According to PBEsol, the V(Al)⁰ defect (next to 4 Al, 1 Nb and 7 Ti) in Ti5NbAl6 (Immm) (36-atom simulation cell) has an electronic density of states near the Fermi level (within about 0.4 eV) of 0.841 states/eV per atom.
According to PBEsol, a (110)-cut slab of W2Mo3 (slab thickness of about 9 Å) has a theoretical band gap of 0.0 eV.
At the PBEsol level, the Y(Sr) defect (8-fold site) in Sr3IrO6 (P21/c) (site fraction 1/12) (remark: not the ground state; doubtful: the cell isn't fully relaxed) shows a M_tot per cell of 5.035 Bohr magnetons and a max. atomic spin moment ms of 1.193 Bohr magnetons.
At the r²SCAN+D3(BJ)-ATM level, the Ag(Cu) defect in Rh4CuZnGa2 (P4/mmm) (site fraction 1/4) shows a substitutional energy of 1.0 eV.
According to rVV10, the Te(W)⁰ defect (next to 5 S and 1 Te) in W2S3Te (P2/m) (24-atom simulation cell) (remark: doubtful) has a M_tot per cell of 0.405 Bohr magnetons and a max. atomic spin moment ms of 0.093 Bohr magnetons.
According to TM, the Hf(Ti) defect (7-fold site) in Ti5Te4 (I4/m) (site fraction 1/15) has an electronic density of states near the Fermi level (within about 0.4 eV) of 0.877 states/eV per atom.
According to BEEF-vdW, a two-dimensional (2D) nanosheet of NbSe2Cl2 (P-1) (1L nanosheet) has an EA of 4.3 eV.
According to r²SCAN, the (11-20) surface plane of Nb3VN4 (P3m1) (film 4.7 angstroms in thickness) has a VBM depth below vacuum of 3.5 eV.